C$_{5}$H$_{9}$Cl$_{5}$MoNO$_{2}$ [P2$_{1}$, #4] by r²SCAN+rVV10 → separation of the two highest valence bands in the VBM spin channel 0.00 eV, energy distance to the opposite-spin VBM 1.33 eV
Ba$_{4}$AsI$_{2}$Cl [P2/m, #10] by r²SCAN+rVV10 → number of 5p electrons per barium atom in filled states 6.0, occupied Ba 5p band center relative to the Fermi level -14.88 eV, number of 4s electrons per arsenic atom in filled states 1.8, occupied As 4s band center relative to the Fermi level -10.16 eV, number of 4p electrons per arsenic atom in filled states 5.0, occupied As 4p band center relative to the Fermi level -2.30 eV
RbRuS$_{2}$O$_{8}$ [C2/m, #12] by r2SCAN meta-GGA → formation energy per atom -1.50 eV per atom
Zn$_{3}$NiTi$_{12}$ [P4/mmm, #123] by r2SCAN meta-GGA → Ti 3d partial density of states at the Fermi level per eV per Ti atom 1.10, Ni 3d partial density of states at the Fermi level per eV per Ni atom 0.62, Zn 3d partial density of states at the Fermi level per eV per Zn atom 0.022
FeThAsN [P4/nmm, #129] by r2SCAN meta-GGA → average QTAIM atomic volume of Th 20.1 Å^3, average QTAIM atomic volume of Fe 13.4 Å^3, average QTAIM atomic volume of As 25.5 Å^3, average QTAIM atomic volume of N 13.5 Å^3
NpGaCaCl$_{6}$ [P-31c, #163] by r²SCAN+rVV10 shifted to the HSE06 gap → ordinary index n$_{o}$ at 589 nm (E ⊥ c) 1.81, refractive index along the c axis at 589 nm 1.76
V$_{5}$CrO$_{12}$ [C2, #5] by r²SCAN+U → depth of the other spin channel's band edge below the valence band maximum 1.99 eV, opposite-spin conduction band edge above the CBM 0.70 eV
PtRh$_{3}$Y$_{2}$ [R-3m, #166] by r2SCAN meta-GGA → shear modulus μ 68.3 GPa, Young modulus 181 GPa, Poisson's ratio 0.32, ρ$_{calc}$ 10.6 g/cc, K 171 GPa, universal anisotropy index (5G_V/G$_{R}$ + K$_{V}$/K$_{R}$ − 6) 0.29
AlCuNi$_{14}$ [Amm2, #38] by r2SCAN meta-GGA → EFG tensor eigenvalue V$_{zz}$ for Cu 2.94 ×10²¹ V/m², quadrupole asymmetry parameter for copper 0.40, Cu quadrupolar coupling constant C$_{Q}$ (absolute value) 15.7 MHz, highest NQR transition frequency for Cu 8.03 MHz, EFG tensor eigenvalue V$_{zz}$ for Al 0.52 ×10²¹ V/m², quadrupole asymmetry parameter for aluminum 0.09
Al$_{2}$MnI$_{6}$Br$_{2}$ [C2/m, #12] by r²SCAN+U+rVV10 → Mn spin moment magnitude (with SOC) 4.62 μB
C7H7Br2N [P21/c] by r²SCAN+rVV10 → NN C–H separation 1.08 angstrom, NN C–N separation 1.34 angstrom, NN C–Br separation 1.99 angstrom
PbSe$_{3}$ [Pnma, #62] by r²SCAN+rVV10 → nearest-neighbour spacing d(Se–Se) 2.39 angstrom, NN Pb–Se separation 3.02 angstrom
Fe$_{2}$Mn$_{5}$Cr [I4/mmm, #139] by r2SCAN meta-GGA → Cr 3d partial density of states at the Fermi level per eV per Cr atom 0.14, Mn 3d partial density of states at the Fermi level per eV per Mn atom 0.28, Fe 3d partial density of states at the Fermi level per eV per Fe atom 0.41
NiMgO$_{2}$ [R-3m, #166] by r²SCAN+U → in-plane (ab) hole effective mass 1.9 m₀
Sn$_{2}$Ga$_{4}$NiLa$_{2}$ [I4/mmm, #139] by r2SCAN meta-GGA → Fermi-level density of states g(E$_{F}$) in the presence of SOC 0.42 per eV per atom
GaMnAg$_{2}$S$_{4}$ [I-4, #82] by r2SCAN meta-GGA → second-order elastic constant C$_{11}$ 76.6 GPa, second-order elastic constant C$_{12}$ 63.2 GPa, second-order elastic constant C$_{13}$ 58.5 GPa, second-order elastic constant C$_{33}$ 75.7 GPa, second-order elastic constant C$_{44}$ 18.6 GPa, second-order elastic constant C$_{66}$ 23.3 GPa
Li$_{2}$S$_{5}$O$_{16}$ [C2/c, #15] by r²SCAN shifted to the HSE06 gap → refractive index at 589 nm normal to the bc plane 1.59, refractive index along the b axis at 589 nm 1.60, refractive index along the c axis at 589 nm 1.60
Au$_{2}$PdSc$_{3}$ [P4/mmm, #123] by r2SCAN meta-GGA → plasma frequency 5.33 eV, square root of the mean-square Fermi velocity 5.85 ×10⁵ m/s, product of electrical resistivity ρ and carrier mean free path λ 10.6 ×10⁻¹⁶ Ω m², min. plasma freq. 4.39 eV, highest plasma frequency ω$_{p}$ in any direction 5.74 eV, resistivity–mean free path product along the best axis 9.32 ×10⁻¹⁶ Ω m²
Ti$_{3}$Fe$_{5}$O$_{12}$ [P1, #1] by r²SCAN+U → formation energy per atom -2.34 eV per atom
Zn$_{2}$Pt$_{3}$Mg$_{2}$ [C2/m, #12] by r2SCAN meta-GGA → mean imaginary part of the interband dielectric function from 800 to 2500 nm 42
Sc2Rh2O7 [Fd-3m] by r2SCAN meta-GGA → reflectivity (450 nm) 25 %, reflectivity (550 nm) 21 %, reflectivity (633 nm) 18 %, reflectivity (650 nm) 18 %
In$_{5}$Pd$_{2}$Hf$_{4}$ [P2/m, #10] by r2SCAN meta-GGA → electronic DOS at the Fermi energy 0.50 per eV per atom
Rh$_{3}$RuLa$_{2}$Si$_{4}$ [P-4m2, #115] by r2SCAN meta-GGA → number of 5d electrons per lanthanum atom in filled states 2.2, occupied La 5d band center relative to the Fermi level -2.90 eV, number of 4f electrons per lanthanum atom in filled states 0.2, occupied La 4f band center relative to the Fermi level -2.26 eV, number of 4d electrons per ruthenium atom in filled states 7.5, occupied Ru 4d band center relative to the Fermi level -2.67 eV
Al$_{4}$Mn$_{13}$Sb$_{2}$Si$_{2}$O$_{28}$ [C2/m, #12] by r²SCAN+U → second-order elastic constant C$_{46}$ -3.5 GPa
Au$_{3}$MgBa$_{2}$Ge$_{4}$ [P-4m2, #115] by r2SCAN meta-GGA → worst-axis resistivity scaling figure of merit ρ$_{0}$ × λ 45.0 ×10⁻¹⁶ Ω m²
YRh6Ge3Si [P-6m2] by r2SCAN meta-GGA → EFG tensor eigenvalue V$_{zz}$ for Y -3.87 ×10²¹ V/m², quadrupole asymmetry parameter for yttrium 0.00, EFG tensor eigenvalue V$_{zz}$ for Ge 8.19 ×10²¹ V/m², quadrupole asymmetry parameter for germanium 0.46, Ge quadrupolar coupling constant C$_{Q}$ (absolute value) 38.8 MHz, highest NQR transition frequency for Ge 6.36 MHz
La$_{8}$SiAs$_{3}$Te$_{4}$ [R-3m, #166] by r²SCAN+rVV10 → number of 5d electrons per lanthanum atom in filled states 2.0, number of 4f electrons per lanthanum atom in filled states 0.2, occupied La 4f band center relative to the Fermi level -2.15 eV, number of 3p electrons per silicon atom in filled states 3.0, occupied Si 3p band center relative to the Fermi level -1.41 eV, number of 4s electrons per arsenic atom in filled states 1.5
MgLa$_{2}$Ge$_{3}$ [Pnma, #62] by r2SCAN meta-GGA → formation energy per atom -0.81 eV per atom
Pd$_{2}$BaAs$_{2}$ [I4/mmm, #139] by r2SCAN meta-GGA → mean atoms-in-molecules (AIM) charge on Ba 1.32 e, mean atoms-in-molecules (AIM) charge on Pd -0.31 e, mean atoms-in-molecules (AIM) charge on As -0.35 e
YCo4Sb2 [P42/mnm] by r2SCAN meta-GGA → EFG tensor eigenvalue V$_{zz}$ for Y 2.82 ×10²¹ V/m², quadrupole asymmetry parameter for yttrium 0.47, EFG tensor eigenvalue V$_{zz}$ for Co 2.49 ×10²¹ V/m², quadrupole asymmetry parameter for cobalt 0.55, Co quadrupolar coupling constant C$_{Q}$ (absolute value) 25.3 MHz, highest NQR transition frequency for Co 5.24 MHz
Sr$_{4}$N$_{2}$ClF [R-3m, #166] by HSE06 hybrid DFT → theoretical E$_{g}$^dir 2.86 eV, theoretical SOC-corrected band gap 2.72 eV
C24H30N6O6S4 [P-1] by r²SCAN+rVV10 shifted to the HSE06 gap → refractive index for 589 nm light polarised at an angle of 9° to the b-axis 1.66, refractive index at 589 nm in a direction 15° from the a axis 1.84, index of refraction at 589 nm for light polarized 19° from the c-axis 1.97